Formula, Space group, System, Theory, Remark, net magnetic moment μ [μB/atom]
orthorhombic AgCuInNi, "Pmmm, No. 47", at the lattice parameters of PtAgCuIn, GGA-PBEsol, -, 0.00
tetragonal Fe2Sb, "P4/nmm, No. 129", -, vdW-DF-cx, -, 1.61
tetragonal AuMn2Zn, "P4/mmm, No. 123", "uniaxial strain ∥ [110]: +2.25%, transverse dimensions constant", WC, not the ground state, 1.94
VTe2 (vanadium ditelluride), -, "sheet, at the lattice parameters of MoTe2", RPBE, -, 0.33
LiCr3O2F6, P21/c, -, PBE+U, -, 0.25
triclinic HgO14P4V2, "P-1, No. 2", -3% (010) biaxial strain, AM05, -, 0.14
CdCl2-type cobalt chloride, -, -2.25% (0001) biaxial strain, rev-vdW-DF2, -, 1.00
hexagonal FeLuO7Zn4, "P63/mmc, No. 194", -, PBE+U, -, 0.39
tetragonal CoPZr4, "P4/mcc, No. 124", -, GGA-PBE, -, 0.00
rhombohedral MnSe3Sn, "R3, No. 146", +2% axial strain in the [0001] direction, GGA-PBE, -, 0.70
Cs2NiO2, I4/mmm, on the lattice of Rb2NiO2, WC, -, 0.40
hexagonal GeMnNi, -, -1% (0001) biaxial strain, DFT-LDA, -, 0.86
orthorhombic Cu3F12FeRb4, "Amm2, No. 38", -, PBE+U, -, 0.20
orthorhombic Li3FeN2 (lithium iron nitride), "Ibam, No. 72", -, DFT-LDA, -, 0.01
rhombohedral Mn2O6SnZr, "R3, No. 146", -, PBE+U, -, 0.00
tetragonal Cu2GaMnSe4, "I-4, No. 82", -, GGA-PBEsol, -, 0.50